First-principles data

At the a photodiode's simulation (drift-diffusion, with HSE06's gap and AMSET on r2SCAN's bands) level, hexagonal Sr$_{3}$SbN [No. 194] (wavelength: 980, thickness: 1500, diameter: 30, bias: 3, gap: HSE06, bands: semilocal) shows a quantum efficiency at a wavelength of 980 nm of 0.00 % and a bandwidth-efficiency product (BEP) of 0.00 GHz.